[HSEsol] TiSe2 in C2/m, Nb substituting for Ti, 1 in 12: density of electronic states g(E) within roughly 0.4 eV on either side of the Fermi level = 0.238 states/eV per atom
[mBEEF] ScMnGe in I4/mmm, (001) surface, 6.7 Å film: density of electronic states g(E) within roughly 0.2 eV on either side of the Fermi level = 0.649 states/eV per atom, spin polarization P close to the Fermi level = -53.47 %, maximum site-projected spin moment = 2.190 μ_B
[PBEsol] Fe2Co2Al7 in C2/m: E_f = -0.39 eV atom⁻¹
[r2SCAN] ordered CuIn₀.₅Ga₀.₅Se₂ in I-4: modulus of rigidity (Hill average) = 12.15 GPa, isotropic Young's modulus in the Voigt–Reuss–Hill (VRH) scheme = 31.70 GPa, excess enthalpy over a mechanical mixture of I-42m CuInSe₂ and I-42m CuGaSe₂ = -4.823 meV per atom, Poisson's ratio νH in the Hill approximation = 0.304
[PBEsol] Ni₃CuO in Pm-3m, neutral O vacancy, 40-atom cell, μi = μi(pure element): defect formation enthalpy ΔHf = 1.09 eV
[PBEsol] ordered InTe₀.₄Se₀.₂S₀.₄ in R-3m (remark: without LO-TO splitting): top zone-centre optical mode = 167 1/cm
[WC] TiAl3 in I4/mmm: density of electronic states g(E) within roughly 0.4 eV on either side of the Fermi level = 0.388 states/eV per atom
[mBEEF] ordered Ag₂HgSi₀.₅Ge₀.₅STe₃ in Cm (remark: doubtful: it includes the strain energy of another functional's geometry): E_f = -0.22 eV atom⁻¹
[SevenNet-0 (machine-learned potential)] YScAl₂O₆ in Pmn2₁: bulk modulus K = 198 GPa
[r2SCAN+rVV10] Sr₂CuO₃ in Immm, substitutional P impurity at the O site (next to 2 Cu), 1 of 15 replaced (remark: doubtful: it includes the strain energy of another functional's geometry): substitutional energy = 5.94 eV
[r2SCAN] Ta2CS2, neutral S vacancy in a sheet, 35-atom cell (remark: doubtful): work function φ = 5.46 eV
[LDA] CuTeSe (001) in P2₁3, film thickness 12.6 Å: density of electronic states g(E) within roughly 0.2 eV on either side of the Fermi level = 0.641 states/eV per atom
[LDA] Pb₂SnS₃ (001) in Immm, film thickness 18.6 Å (remark: doubtful: it includes the strain energy of another functional's geometry): specific surface energy = 0.54 J/m²
[LDA] ZrPt₂S₃Se₃ in P3m1, substitutional Cl impurity at the Se site (site 2 of 3), 1 of 12 replaced (remark: doubtful: it includes the strain energy of another functional's geometry): substitutional energy = 0.43 eV
[PET-OMAD-S (machine-learned potential)] Y4SeS2 in R-3m, (11-20) surface, 7.7 Å film: specific surface energy = 1.07 J/m²
[PBEsol] Bi₂O₃ in Pbcn, neutral He interstitial, in the bismuth-rich limit, using a cell of 40 atoms: defect formation enthalpy ΔHf = 0.77 eV
[r2SCAN+rVV10] YSi₃ in I4/mmm, substitutional As impurity at the Si site (site 2 of 2), 1 of 24 replaced: density of electronic states g(E) within roughly 0.4 eV on either side of the Fermi level = 0.342 states/eV per atom
[PBEsol] Ba₂Nb₅O₉ in P4/mmm, substitutional In impurity at the Nb site (5-fold site), 1 of 10 replaced: density of electronic states g(E) within roughly 0.4 eV on either side of the Fermi level = 0.220 states/eV per atom
[PBEsol] Zr₂TiNi₄Sb₄ in I-42m, substitutional Pb impurity at the Sb site (site 1 of 2), 1 of 12 replaced: substitutional energy = 1.58 eV
[r2SCAN] LaRhCoAs₂ in P4/nmm: density of electronic states g(E) within roughly 0.4 eV on either side of the Fermi level = 0.506 states/eV per atom
[SevenNet-0 (machine-learned potential)] SrPbSe₂ in R-3m: E_f = -1.32 eV atom⁻¹
[rev-vdW-DF2] Sr₄Au₂N in I4/mmm, neutral N vacancy, 35-atom cell, μi = μi(pure element) (remark: doubtful: it includes the strain energy of another functional's geometry): defect formation enthalpy ΔHf = 1.42 eV
[r2SCAN+SOC] BaGa₅ in P6/mmm (remark: doubtful: it includes the strain energy of another functional's geometry): E_f = -0.29 eV atom⁻¹
[HSE06+D3(BJ)] ordered Hf₀.₅Zr₀.₅S₂ in C2/c, neutral Zr vacancy, 36-site supercell (remark: doubtful: the moment doesn't fit the electron count, so bands are partly filled on this k-mesh): calculated widest gap in the density of states around EF = 1.141 eV, calculated energy gap between occupied and unoccupied states = 0.000 eV, total spin moment per cell = 0.750 μ_B, maximum site-projected spin moment = 0.285 μ_B
[HSE06] Ti₄MoBi in C2/m, substitutional Sb impurity at the Bi site, 1 of 6 replaced (remark: doubtful: it includes the strain energy of another functional's geometry): substitutional energy = -0.99 eV
[PET-MAD-S 1.6 (machine-learned potential)] BaSrAl4S8 in C222: bulk modulus K = 38 GPa
[HSE06] CaTiF6 in Fm-3m, (001) surface, 8.2 Å film: calculated bandgap energy = 7.11 eV
[r2SCAN+SOC] ordered Hf₂.₅Ti₀.₅CN₂ in P-3m1: density of electronic states g(E) within roughly 0.4 eV on either side of the Fermi level = 0.252 states/eV per atom
[rMS-RPBEl] LaGa3Al4O12 in Cm (remark: doubtful: it includes the strain energy of another functional's geometry): excess enthalpy over a mechanical mixture of P21/m LaAlO₃ and P21/m GaAlO₃ = 77.27 meV per atom
[HSE06] BiGaO3 in Pmc21, (010) surface, 11.8 Å film: mean nearest-neighbour distance = 1.952 Å, slab thickness between the outermost nuclei = 10.51 Å, minimum atomic pair distance r_min = 1.819 Å
[rVV10] PtV₂Te₆ in C2/m, nanosheet, N = 2 layers: cleavage energy = 0.55 J/m²
[mBEEF] Ti2CrRh2CoAl2 in P-4m2 (remark: doubtful: the average over energy may be far from the value at the Fermi level itself, and can even change the other way): spin polarization P close to the Fermi level = -28.88 %